Calculated properties

Al2CO (aluminium monoxycarbide) [Pmc21], (110) face | r²SCAN | ionisation energy by the slab's functional: 5.87 eV | electron affinity by the slab's functional: 2.87 eV